Sn2Cd2S3Se [P4/mmm] by MACE-MPA-0 (machine-learned potential) (remark: without LO-TO splitting) -> maximum zone-center phonon frequency (no LO-TO splitting) 172 cm-1
CrMoC2 [P-6m2] by MACE-MPA-0 (machine-learned potential) (remark: without LO-TO splitting) -> maximum zone-center phonon frequency (no LO-TO splitting) 553 cm-1
ordered In0.6Sc0.4N [C2/m, No. 12] by PET-OMAD-S (machine-learned potential) (remark: without LO-TO splitting) -> maximum zone-center phonon frequency (no LO-TO splitting) 545 cm-1
CdInBiTe [R3m] by DFT (LDA) (remark: without LO-TO splitting) -> maximum zone-center phonon frequency (no LO-TO splitting) 164 cm-1
Sc2H2ClBr3 [P3m1] by PET-MAD-S 1.6+D3(BJ) (machine-learned potential) (remark: without LO-TO splitting) -> maximum zone-center phonon frequency (no LO-TO splitting) 1111 cm-1
B6PAs3Sb2 [P3m1, No. 156] by PET-OMat-S (machine-learned potential) (remark: without LO-TO splitting) -> maximum zone-center phonon frequency (no LO-TO splitting) 746 cm-1
ScAsO3 [R3m, No. 160] by MACE-MPA-0 (machine-learned potential) (remark: without LO-TO splitting) -> maximum zone-center phonon frequency (no LO-TO splitting) 696 cm-1
C5H7N11O6 [P-1, No. 2], pressure: 1 GPa by r2SCAN+D3(BJ) (remark: without LO-TO splitting) -> maximum zone-center phonon frequency (no LO-TO splitting) 3518 cm-1
PtVGeSi [P4mm, No. 99] by DFT (PBEsol) (remark: without LO-TO splitting) -> maximum zone-center phonon frequency (no LO-TO splitting) 314 cm-1
GeSc2Te4 [I-4m2, No. 119] by DFT (LDA) (remark: without LO-TO splitting) -> maximum zone-center phonon frequency (no LO-TO splitting) 220 cm-1
TaCr2C [Cmmm] by PET-OMat-S (machine-learned potential) (remark: without LO-TO splitting) -> maximum zone-center phonon frequency (no LO-TO splitting) 704 cm-1
SrMnWO6 [P312, No. 149] by MACE-MPA-0 (machine-learned potential) (remark: without LO-TO splitting) -> maximum zone-center phonon frequency (no LO-TO splitting) 737 cm-1
Cd3Hg2Se4Te [Imm2] by Stillinger-Weber (force field) (remark: without LO-TO splitting) -> maximum zone-center phonon frequency (no LO-TO splitting) 242 cm-1
Ti6Ga2Se [Fm-3m, No. 225] by DFT (PBEsol) (remark: without LO-TO splitting) -> maximum zone-center phonon frequency (no LO-TO splitting) 406 cm-1
Ni2AuAgIn4 [P2/m, No. 10] by PET-OMat-S (machine-learned potential) (remark: without LO-TO splitting) -> maximum zone-center phonon frequency (no LO-TO splitting) 212 cm-1
Tl2TeCl4Br2 [I4/mmm, No. 139] by DFT (LDA) (remark: without LO-TO splitting) -> maximum zone-center phonon frequency (no LO-TO splitting) 293 cm-1
Zr2OsSi2 [C2/m, No. 12] by DFT (PBEsol) (remark: without LO-TO splitting) -> maximum zone-center phonon frequency (no LO-TO splitting) 449 cm-1
LaAu2InO4 [C2/m, No. 12] by SevenNet-l3i5 (machine-learned potential) (remark: without LO-TO splitting) -> maximum zone-center phonon frequency (no LO-TO splitting) 600 cm-1
In3Ga2Sb2As3 [Cm] by MACE-MPA-0 (machine-learned potential) (remark: without LO-TO splitting) -> maximum zone-center phonon frequency (no LO-TO splitting) 224 cm-1
HfTa [Pm-3m, No. 221] by DFT (PBEsol) (remark: without LO-TO splitting) -> maximum zone-center phonon frequency (no LO-TO splitting) 143 cm-1
In3GaAl2As6 [Cm] by DFT (PBEsol) (remark: without LO-TO splitting) -> maximum zone-center phonon frequency (no LO-TO splitting) 351 cm-1
ordered Sn0.25Ge0.75 [P-4m2, No. 115] by GFN1-xTB (tight binding) (remark: without LO-TO splitting) -> maximum zone-center phonon frequency (no LO-TO splitting) 232 cm-1
SrClI [C2/m] by PBEsol+D3(BJ) (remark: without LO-TO splitting) -> maximum zone-center phonon frequency (no LO-TO splitting) 209 cm-1
ZrCrAl6 [P4/mmm, No. 123] by DFT (PBEsol) (remark: without LO-TO splitting) -> maximum zone-center phonon frequency (no LO-TO splitting) 365 cm-1
C6H4ClNO2 [P1, No. 1], pressure: 4 GPa by PET-OMat-S+D3(BJ) (machine-learned potential) (remark: without LO-TO splitting) -> maximum zone-center phonon frequency (no LO-TO splitting) 3192 cm-1
BiAsS3 [R3m, No. 160] by rVV10 (remark: without LO-TO splitting) -> maximum zone-center phonon frequency (no LO-TO splitting) 278 cm-1
ordered BiPSe2Te0.25S0.75 [Pm, No. 6] by PET-MAD-S 1.6+D3(BJ) (machine-learned potential) (remark: without LO-TO splitting) -> maximum zone-center phonon frequency (no LO-TO splitting) 452 cm-1
Bi2O5 [C2/c, No. 15] by MACE-MPA-0 (machine-learned potential) (remark: without LO-TO splitting) -> maximum zone-center phonon frequency (no LO-TO splitting) 593 cm-1
MnBeSeTe [P3m1, No. 156] by MACE-MPA-0 (machine-learned potential) (remark: without LO-TO splitting) -> maximum zone-center phonon frequency (no LO-TO splitting) 479 cm-1
Rh2ZnPtBi8 [I4/mmm, No. 139] by hybrid DFT (HSE06) (remark: without LO-TO splitting) -> maximum zone-center phonon frequency (no LO-TO splitting) 133 cm-1
C26H16 [P-1, No. 2], pressure: 1.5 GPa by r2SCAN+D3(BJ) (remark: without LO-TO splitting) -> maximum zone-center phonon frequency (no LO-TO splitting) 3209 cm-1
La4PdAg3 [Pmm2] by hybrid DFT (HSE06) (remark: without LO-TO splitting) -> maximum zone-center phonon frequency (no LO-TO splitting) 125 cm-1